At the r2SCAN+D3(BJ) level, a sheet of BiBr3 [C2/m] (2 layers) shows an avg. NN distance rNN of 2.877 Å, a thickness between the outermost atoms of 9.807 Å and an average interlayer distance d of 6.465 Å.
At the DFT (PBEsol) level, a (112̄0) slab of strontium copper antimonide (SrCuSb) [P6₃/mmc] (8.9 Å film) shows an avg. NN distance rNN of 2.727 Å, a slab thickness between the outermost nuclei of 6.907 Å and a minimum distance between any two atoms of 2.477 Å.
According to PBE+D3(BJ), a 2D sheet of copper tin oxide (CuSnO₂) [P4mm] (3 layers) has an avg. NN distance rNN of 2.030 Å, a thickness between the outermost atoms of 9.953 Å and an average interlayer distance d of 4.213 Å.
According to DFT (PBE), the (11-20) surface of TaNbP2 [P-6m2] (6.6 Å film) has an avg. NN distance rNN of 2.483 Å, a slab thickness between the outermost nuclei of 5.097 Å and a minimum distance between any two atoms of 2.460 Å.
At the DFT (PBEsol) level, a (010) slab of tantalum tungsten silicide (TaWSi₄) [Cmmm] (15.9 Å film) shows an avg. NN distance rNN of 2.575 Å, a slab thickness between the outermost nuclei of 14.32 Å and a minimum distance between any two atoms of 2.526 Å.
At the DFT (PBEsol) level, SnGe₃Se₂Te₂(010) [Cm] (10.3 Å film) shows an avg. NN distance rNN of 2.634 Å, a slab thickness between the outermost nuclei of 8.382 Å and a minimum distance between any two atoms of 2.419 Å.
At the DFT (PBE) level, a (100) slab of Ag₂CuSn intermetallic [Pmmn] (7.1 Å film) shows an avg. NN distance rNN of 2.862 Å, a slab thickness between the outermost nuclei of 5.022 Å and a minimum distance between any two atoms of 2.803 Å.
At the DFT (PBEsol) level, a (001) slab of W₂Mo intermetallic [I4/mmm] (14.2 Å film) shows an avg. NN distance rNN of 2.676 Å, a slab thickness between the outermost nuclei of 12.26 Å and a minimum distance between any two atoms of 2.618 Å.
According to DFT (PBE), the (110) surface of SrCO3 [Pnma] (5.6 Å film) has an avg. NN distance rNN of 1.515 Å, a slab thickness between the outermost nuclei of 5.647 Å and a minimum distance between any two atoms of 1.274 Å.
According to DFT (PBEsol), GeSiN₂O(001) [P2₁] (9.6 Å film) has an avg. NN distance rNN of 1.700 Å, a slab thickness between the outermost nuclei of 7.931 Å and a minimum distance between any two atoms of 1.660 Å.
According to DFT (PBE), a (0001) slab of WSn₂ intermetallic [P6₂22] (10.0 Å film) has an avg. NN distance rNN of 2.787 Å, a slab thickness between the outermost nuclei of 7.855 Å and a minimum distance between any two atoms of 2.696 Å.
According to DFT (PBE), a 2D sheet of ordered TiSe₁.₅S₀.₅ has an avg. NN distance rNN of 2.502 Å, a thickness between the outermost atoms of 3.287 Å, a unit-cell parameter a of 3.456 Å, a lattice parameter b of 5.979 Å, an average distance from S to its 3 nearest neighbors of 2.436 Å and an average distance from Se to its 3 nearest neighbors of 2.591 Å.
According to DFT (PBE), a (001) slab of palladium silicide (PdSi) [P4/nmm] (15.1 Å film) has an avg. NN distance rNN of 2.465 Å, a slab thickness between the outermost nuclei of 13.25 Å and a minimum distance between any two atoms of 2.389 Å.
At the DFT (PBE) level, a (0001) slab of platinum silicide (Pt₂Si₃) [P6₃/mmc] (6.0 Å film) shows an avg. NN distance rNN of 2.423 Å, a slab thickness between the outermost nuclei of 4.035 Å and a minimum distance between any two atoms of 2.365 Å.
According to DFT (PBEsol), hexagonal BiNa₃(0001) [P6₃/mmc] (14.4 Å film) has an avg. NN distance rNN of 3.150 Å, a slab thickness between the outermost nuclei of 12.60 Å and a minimum distance between any two atoms of 3.122 Å.
According to PBE+D3(BJ), a sheet of BiSbSe3 [Cm] (1 layer) has an avg. NN distance rNN of 2.698 Å, a thickness between the outermost atoms of 7.013 Å, a unit-cell parameter a of 3.970 Å and a lattice parameter b of 14.49 Å.
At the DFT (PBE) level, a (001) film of CrB (about 7 Å thick, with Fe for the outermost Cr) shows an avg. NN distance rNN of 1.941 Å, a thickness between the outermost atoms of 5.796 Å and a nearest-neighbour distance from a substitution site to the rest of the slab of 2.051 Å.
According to DFT (PBEsol), a (100) slab of niobium arsenide (NbAs) [I4₁md] (5.2 Å film) has an avg. NN distance rNN of 2.551 Å, a slab thickness between the outermost nuclei of 3.650 Å and a minimum distance between any two atoms of 2.447 Å.
According to DFT (PBEsol), a (112̄0) slab of CoAg intermetallic [P6̄m2] (5.3 Å film) has an avg. NN distance rNN of 2.400 Å, a slab thickness between the outermost nuclei of 4.256 Å and a minimum distance between any two atoms of 2.188 Å.
According to DFT (PBE), the (010) surface of Ga2Al2P3As [Cm] (3.9 Å film) has an avg. NN distance rNN of 2.322 Å, a slab thickness between the outermost nuclei of 2.756 Å and a minimum distance between any two atoms of 2.304 Å.
At the PBE+D3(BJ) level, a 2D sheet of tantalum selenide (TaSe₂) [P6₃/mmc] (2 layers) shows an avg. NN distance rNN of 2.595 Å, a thickness between the outermost atoms of 9.564 Å and an average interlayer distance d of 6.196 Å.
At the r2SCAN meta-GGA level, the (11-20) surface of In3NP2 [P3m1] (3.9 Å film) shows an avg. NN distance rNN of 2.277 Å, a slab thickness between the outermost nuclei of 2.873 Å and a minimum distance between any two atoms of 2.062 Å.
According to DFT (PBEsol), rock-salt HfC(110) (4.9 Å film) has an avg. NN distance rNN of 2.247 Å, a slab thickness between the outermost nuclei of 3.160 Å and a minimum distance between any two atoms of 2.225 Å.
At the DFT (PBE) level, zinc-blende CuCl(110) (3.8 Å film) shows an avg. NN distance rNN of 2.251 Å, a slab thickness between the outermost nuclei of 2.174 Å and a minimum distance between any two atoms of 2.251 Å.
At the DFT (PBE) level, ordered Mg₀.₇₅Zn₀.₂₅O(112̄0) [R3̄m] (7.6 Å film) shows an avg. NN distance rNN of 2.050 Å, a slab thickness between the outermost nuclei of 5.985 Å and a minimum distance between any two atoms of 1.991 Å.
At the DFT (PBE) level, ordered W₀.₅Mo₀.₅Si₂(100) [C2/m] (7.9 Å film) shows an avg. NN distance rNN of 2.547 Å, a slab thickness between the outermost nuclei of 6.346 Å and a minimum distance between any two atoms of 2.537 Å.
At the r2SCAN meta-GGA level, a slab cut parallel to the (110) plane of aluminum arsenide (AlAs) (about 12 Å thick, with P for the outermost As) shows an avg. NN distance rNN of 2.393 Å, a thickness between the outermost atoms of 10.16 Å and a nearest-neighbour distance from a substitution site to the rest of the slab of 2.343 Å.
At the DFT-LDA level, a (112̄0) slab of sudburyite (PdSb) [P6₃/mmc] (8.1 Å film) shows an avg. NN distance rNN of 2.640 Å, a slab thickness between the outermost nuclei of 6.143 Å and a minimum distance between any two atoms of 2.595 Å.
According to DFT (PBEsol), ordered Mg₀.₄Cd₀.₆Te(112̄0) [R3m] (6.9 Å film) has an avg. NN distance rNN of 2.757 Å, a slab thickness between the outermost nuclei of 4.997 Å and a minimum distance between any two atoms of 2.732 Å.
According to DFT (PBEsol), hexagonal GdCl₃(0001) (8.1 Å film) has an avg. NN distance rNN of 2.687 Å, a slab thickness between the outermost nuclei of 9.729 Å and a minimum distance between any two atoms of 2.687 Å.
According to PBE+D3(BJ), a 2D sheet of NiCaPI [R3m] (1 layer) has an avg. NN distance rNN of 2.627 Å, a thickness between the outermost atoms of 4.178 Å and a unit-cell parameter a of 3.857 Å.
At the DFT (PBE) level, a (110) slab of CoAl₃ intermetallic [P4/mmm] (3.9 Å film) shows an avg. NN distance rNN of 2.535 Å, a slab thickness between the outermost nuclei of 2.070 Å and a minimum distance between any two atoms of 2.453 Å.